Mo3Ru3P2 (space group Pm), at 2 GPa | r²SCAN | computed E_gap 0.00 eV
1T-TaS2 (space group P-3m1) | PBE+D3(BJ) | ρ_calc 7.317 g/cc | average distance from each atom to its closest neighbor 2.466 Å | cell parameter a 3.330 Å | c 5.793 Å | mean distance between the tantalum site and the 6 closest atoms 2.466 Å [lab value: density = 7.1 g/cm³ (1s, pycnometry), a = 3.346, c = 5.86 Å (α, CdI2 type (C6), X-ray diffraction)]
Ti2Sn3O10 (space group P-421m) | PBE (remark: without LO-TO splitting) | ω_max(Γ) 733 cm⁻¹
HgZn2Se3 (space group Immm) | MACE-MPA-0 (machine-learned potential) | bulk modulus K 60 GPa
ordered WSe0.25S1.75 (space group R3m) | HSE06@PBE | computed E_gap 1.38 eV
Sr2ScNiO5 (space group Ima2) | PBE+U | volume 14.4 Å^3/atom
Al4Ga4Sb5As3 (space group P3m1) | PET-OMat-S (machine-learned potential) | ΔE_f -0.21 eV/atom
W2TaReS8 (space group P-6m2), uniaxially strained by +2% along [11-20], zero transverse strain | PBE+D3(BJ) | magnetic moment per atom 0.04 μ_B/atom